DFT results

According to RPBE on r2SCAN geometries, one impact of a neutral 50 eV Ar atom on rearranged form of amorphous Al2O3 with F (incident along the normal, aimed at a point 0.1 Å from the highest Al atom, on a line that passes 0.84 Å from F 1.3 Å above the top and 0.10 Å from Al at the top, slab at 0 K) (remark: not checked against measurements; one trajectory, not a mean; a learned potential made the glass) has a ΔE from the pre-impact slab and free projectile to the relaxed slab and everything that left it, at rest of 1.39 eV.
According to RPBE on r2SCAN geometries, one impact of a neutral 25 eV Ar atom on clean Si(100)-p(2×2) with buckled dimers (incident at 30° from the normal, on a line that passes 0.69 Å from Si at the top and 1.27 Å from Si 1.4 Å below the top, slab at 0 K) (remark: not checked against measurements; not converged with the k-mesh; one trajectory, not a mean) has a ΔE from the pre-impact slab and free projectile to the relaxed slab and everything that left it, at rest of 3.05 eV.
According to PBEsol on r2SCAN geometries, one impact of a neutral 5 eV Cl atom on bare Ru(0001) (incident along the normal, aimed at a point 0.1 Å from the highest Ru atom, on a line that passes 0.10 Å from Ru at the top and 1.48 Å from Ru 2.0 Å below the top, slab at 0 K) (remark: not checked against measurements; one trajectory, not a mean) has a lasting ΔE: relaxed slab with Cl and whatever it lost, at rest, minus pristine slab and free Cl of -4.18 eV.
According to RPBE on r2SCAN geometries, one impact of a neutral 50 eV Ne atom on fluorinated (-111) surface of monoclinic HfO<sub>2</sub> with 18.3 fluorine atoms per square nanometer (incident along the normal, on a line that passes 1.14 Å from F 1.0 Å above the top and 1.30 Å from Hf 0.5 Å below the top, slab at 0 K) (remark: not checked against measurements; one trajectory, not a mean) has a lasting ΔE: relaxed slab with Ne and whatever it lost, at rest, minus pristine slab and free Ne of 0.48 eV.
At the PBEsol on r2SCAN geometries level, one impact of a neutral 25 eV He atom on bare (100) face of W (incident along the normal, on a line that passes 1.46 Å from W at the top and 1.59 Å from W at the top, slab at 0 K) (remark: not checked against measurements; one trajectory, not a mean; too near zero to tell its sign) shows a ΔE from the pre-impact slab and free projectile to the relaxed slab and everything that left it, at rest of -0.11 eV.